First-principles data

At the r2SCAN on HSE06 geometries level, the Si–vacancy complex (Si_Al–V_Al) in AlN (charge 0, spin 1, about C1 symmetry, nucleus: N with 3 Al at 1.86 to 1.89 Å, 3.51 Å from the atom with the most spin) (remark: in a test radical the isotropic part was over 25% off the all-electron value) shows an isotropic part of the nitrogen-14 hyperfine tensor of 25.0 MHz and a ¹⁴N anisotropic hyperfine constant b (A∥ = a + 2b) of 17.4 MHz.